Computed values

When In2Ga2S3Se in P3m1 (at 3 GPa) is calculated with HSE06+D3, the lowest optical phonon frequency at Γ (imaginary shown as negative) is 24.90 cm-1. When Ba3In2O6 in I4/mmm (-2% biaxial strain in the (110) plane) is calculated with r2SCAN, the lowest optical phonon frequency at Γ (imaginary shown as negative) is 58.67 cm-1, the average ε∞ is 4.271 and the polarization-averaged long-wavelength refractive index is 2.067. We ran PBEsol on rhombohedral Cl6CsInKLu in R3, rhombohedral and found that its lowest optical phonon frequency at Γ (imaginary shown as negative) is 33.16 cm-1, its average ε∞ is 3.160, its polarization-averaged long-wavelength refractive index is 1.778 and its birefringence n∥ − n⊥ relative to the optic axis is -0.032. When Ti6PdPt in Pm-3 (+2.25% biaxial strain in the (110) plane) is calculated with HSE06, the lowest optical phonon frequency at Γ (imaginary shown as negative) is 119.7 cm-1. When monoclinic Ba2Cu3O6Sr in C2/m, monoclinic is calculated with PBEsol, the lowest optical phonon frequency at Γ (imaginary shown as negative) is 101.8 cm-1. When tetragonal Mg5Y3 in I4/mmm, tetragonal is calculated with PET-OMAD-S (machine-learned potential), the lowest optical phonon frequency at Γ (imaginary shown as negative) is 84.57 cm-1. When monoclinic BrTeTl3 in C2/m, monoclinic is calculated with r²SCAN+rVV10, the lowest optical phonon frequency at Γ (imaginary shown as negative) is 15.05 cm-1. When BaPt2Sn2 in I4/mmm is calculated with PBEsol, the lowest optical phonon frequency at Γ (imaginary shown as negative) is -51.16 cm-1. We ran PBEsol on rhombohedral GaN2Sc in R-3m, rhombohedral ([0001] axis strained uniaxially by +2%) and found that its lowest optical phonon frequency at Γ (imaginary shown as negative) is 122.5 cm-1, its average κL at room temperature is 9.043 W m⁻¹ K⁻¹, its lattice thermal conductivity perpendicular to the c axis at room temperature is 9.849 W m⁻¹ K⁻¹, its lattice thermal conductivity parallel to c (300 K) is 7.431 W m⁻¹ K⁻¹ and its lattice thermal conductivity (κxx + κyy + κzz)/3 at room temperature with one isotope per element is 9.080 W m⁻¹ K⁻¹. We ran PBEsol on trigonal Al3PtZr2 in P3m1, trigonal and found that its lowest optical phonon frequency at Γ (imaginary shown as negative) is 16.46 cm-1. When HfSSe in P3m1 (at 4 GPa) is calculated with PET-OMat-S+D3(BJ) (machine-learned potential), the lowest optical phonon frequency at Γ (imaginary shown as negative) is 24.90 cm-1. When rhombohedral Cu2LaPt in R3m, rhombohedral is calculated with HSE06, the lowest optical phonon frequency at Γ (imaginary shown as negative) is 74.37 cm-1.